Within r2SCAN+rVV10, 6R-TaS2 (R3m) is found to have a formation enthalpy of -1.20 eV per atom. When TaS2 (phase not stated) is measured, the formation enthalpy is -84.6 kcal/mol (298 K).